First-principles data

[r²SCAN ΔSCF] amorphous multicomponent oxide with In, Ga and Zn cations in a mole ratio of 1:1:2, Ga atom (neighbours O at 1.82, 1.82, 1.86 and 1.88 Å; nearest metal In at 2.95 Å), melt-quench model no. 7, without defects (remark: not checked against measurements; a learned potential made the glass): E_B(Ga 2p) − ⟨E_B(Ga 2p, defect-free film)⟩ = -0.13 eV
[LAK ΔSCF on r²SCAN geometries] amorphous multicomponent oxide with In, Ga and Zn cations in a mole ratio of 3:2:1, Ga atom (neighbours O at 1.87, 1.89, 1.92, 1.94 and 2.02 Å; nearest metal Ga at 3.05 Å; 2.59 Å from the defect) at interstitial H (charge +1; as a hydroxyl; nearest metals Ga at 2.4 Å, Ga at 2.6 Å, Ga at 2.6 Å, In at 2.6 Å and In at 2.9 Å) (remark: not checked against measurements; a learned potential made the glass; without the cell's charged background, about 0.2 eV higher per unit of positive charge): E_B(Ga 2p) − ⟨E_B(Ga 2p, defect-free film)⟩ = 0.38 eV